First-principles data

With r2SCAN+rVV10, we obtain for RbMn2AlO6 (R-3) a volume of 14 Å³/atom.
With r2SCAN+U+rVV10, we obtain for RbTiCl3 (C2/m) a volume of 26 Å³/atom.